{"compound": "gas-phase dissociative ionization e⁻ + 1-C4F8 → CF3CF2CFCF + F⁺ + 2 e⁻", "system": "parent molecule: octafluoro-1-butene", "method": "r2SCAN-D4//ωB97X-D3(BJ)", "thermochemical threshold at 0 K [eV]": 22.83}
{"compound": "gas-phase dissociative electron attachment e⁻ + n-C3F7 → C2F5 + CF2⁻", "system": "parent molecule: heptafluoropropyl radical", "method": "ωB97M-V//ωB97X-D3(BJ)", "remark": "not checked against measurements", "thermochemical threshold at 0 K [eV]": 2.07}
{"compound": "gas-phase dissociative ionization e⁻ + Li(MeCp) → Li + MeCp⁺ + 2 e⁻", "method": "PBE0-D3(BJ)//ωB97X-D3(BJ)", "remark": "not checked against measurements; a ground state's spin is unsure", "thermochemical threshold at 0 K [eV]": 11.25}
{"compound": "gas-phase dissociative electron attachment e⁻ + ZnCl2(OMe2) → ZnCl(OMe2) + Cl⁻", "method": "PBE0-D3(BJ)//ωB97X-D3(BJ)", "remark": "not checked against measurements", "thermochemical threshold at 0 K [eV]": 1.05}
{"compound": "reaction MoOFCl(g) + e⁻ → MoFCl⁺(g) + O⁻(g) + e⁻", "method": "B2GP-PLYP-D3(BJ)//ωB97X-D3(BJ)", "remark": "not checked against measurements", "thermochemical threshold at 0 K [eV]": 14.23}
{"compound": "the gas-phase dissociative ionization e⁻ + MoO2ClBr → MoO2Cl⁺ + Br + 2 e⁻", "method": "PBE0-D3(BJ)//ωB97X-D3(BJ)", "remark": "not checked against measurements", "thermochemical threshold at 0 K [eV]": 12.96}
{"compound": "gas-phase dissociative ionization e⁻ + SiCl(OEt) → Si(OEt) + Cl⁺ + 2 e⁻", "method": "r2SCAN-D4//ωB97X-D3(BJ)", "remark": "not checked against measurements", "thermochemical threshold at 0 K [eV]": 17.65}
{"compound": "CHF2CHF⁺ + H + 2e⁻ channel in electron ionization of gaseous CH2FCHF2", "system": "parent molecule: 1,1,2-trifluoroethane", "method": "CCSD(T)//ωB97X-D3(BJ)", "thermochemical threshold at 0 K [eV]": 13.57}